First-principles data

Crystal & Symmetry & Functional & Remark & Result \\
\hline
NbO(AsO$_4$) & Pna2$_1$, No. 33 & r2SCAN shifted to the HSE06 gap & - & refractive index at long wavelengths 1.91; electronic permittivity 3.67; refractive index at 589 nm 1.97; birefringence at long wavelengths 0.085; birefringence at 589 nm 0.101; Abbe number 22 \\
RbAlTiO$_4$ (rubidium aluminum titanium oxide) & Pna2$_1$, No. 33 & hybrid DFT (HSE06) & - & computed band gap 6.15 eV \\
Rb$_2$PdS$_2$ (rubidium palladium sulfide) & Immm, No. 71 & r2SCAN+rVV10 & - & volume 25.9 Å³ per atom \\
Hg-Bi compound HgBi$_2$ & C2/c, No. 15 & r2SCAN+rVV10 & - & states at the Fermi level per eV per atom of its element (Hg 5d) 0.008; states at the Fermi level per eV per atom of its element (Bi 6s) 0.033; states at the Fermi level per eV per atom of its element (Bi 6p) 0.44 \\
BaNiHfS$_3$ (barium nickel hafnium sulfide) & P2$_1$/m, No. 11 & DFT (r2SCAN) & - & states at the Fermi level 0.14 per eV per atom \\
LiSi$_2$N$_3$ & Cmc2$_1$, No. 36 & DFT (r2SCAN) & - & computed least direct gap slope with log volume -2.84 eV; hydrostatic bulk modulus 169 GPa \\
Ta2Ru3Si2 & R3m & DFT (r2SCAN) & - & mean Bader charge (Ta) 1.46 e; mean Bader charge (Ru) -1.02 e; mean Bader charge (Si) 0.06 e \\
Sr$_4$ZnRe$_2$O$_{12}$ (strontium zinc rhenium oxide) & R-3m, No. 166 & DFT (r2SCAN) & - & distance to the next valence band 0.00 eV \\
BaPtBr$_5$ (barium platinum bromide) & C2/c, No. 15 & r2SCAN+rVV10 & - & states at the Fermi level per eV per atom of its element (Ba 5d) 0.001; states at the Fermi level per eV per atom of its element (Pt 5d) 0.085; states at the Fermi level per eV per atom of its element (Br 4p) 0.021 \\
Rb$_5$KH$_6$ (rubidium potassium hydride) & C2/m, No. 12 & r2SCAN+rVV10 & - & mean Bader charge (Rb) 0.77 e; mean Bader charge (K) 0.79 e; mean Bader charge (H) -0.77 e \\
Zn$_2$In$_2$F$_7$ (zinc indium fluoride) & C2/m, No. 12 & DFT (r2SCAN) & - & mean Bader charge (Zn) 1.50 e; mean Bader charge (In) 1.28 e; mean Bader charge (F) -0.79 e \\
Ca-Rh-Zn compound Ca$_2$Rh$_2$Zn$_3$ & C2/m, No. 12 & DFT (r2SCAN) & - & permittivity at 633 nm (ε1) -6.0; permittivity at 633 nm (ε2) 12 \\
Ag$_3$NiCl$_6$ (silver nickel chloride) & R-3, No. 148 & r2SCAN+U & - & mean Bader basin volume (Ag) 19.2 Å³; mean Bader basin volume (Ni) 10.3 Å³; mean Bader basin volume (Cl) 25.7 Å³ \\
La-Zr-Cu compound LaZrCu$_2$ & P4/mmm, No. 123 & DFT (r2SCAN) & - & volume 20.4 Å³ per atom \\
Hf-V-Pd compound Hf$_2$VPd & P4/mmm, No. 123 & DFT (r2SCAN) & - & bulk modulus 138 GPa \\
Y$_3$O$_4$Cl & Cmcm, No. 63 & DFT (r2SCAN) & - & energy above hull 13 meV/atom; cohesive energy 6.83 eV/atom; density 4.48 g/cm³ \\
NbNiAs$_2$ (niobium nickel arsenide) & Pnma, No. 62 & DFT (r2SCAN) & - & mean interband ε2 from 800 to 2500 nm 37 \\
Sr5(O2)(PO4)3 & P63/m & DFT (r2SCAN) & - & net magnetic moment 0.00 μB per atom \\
TbTmO$_2$(OH)$_2$ & Pm, No. 6 & hybrid DFT (HSE06) & 4f levels left out & computed least direct gap 5.73 eV \\
IrO2F & Cc & DFT (r2SCAN) & - & field gradient Vzz (F) 17.4 ×10²¹ V/m²; field gradient's asymmetry (F) 0.38 \\
Ba$_2$CuF$_6$ (barium copper fluoride) & Cmce, No. 64 & DFT (r2SCAN) & - & formation energy -3.43 eV per atom \\
Sr-Y-Mg compound SrY$_2$Mg & P4mm, No. 99 & DFT (r2SCAN) & - & electrons per atom (filled shells, Y 4d) 2.2; band centre from the Fermi level (filled shells, Y 4d) -0.95 eV \\
Zr-Ru-Al compound ZrRuAl & Cmcm, No. 63 & DFT (r2SCAN) & - & mean interband ε2 from 800 to 2500 nm 26 \\
Cu2MgO4 & I41/a & DFT (r2SCAN) & - & bulk over shear modulus 2.04; longitudinal sound speed 6.70 km/s; transverse sound speed 3.65 km/s; mean sound speed 4.07 km/s; Debye temperature 570 K; minimum lattice thermal conductivity 1.7 W/(m K) \\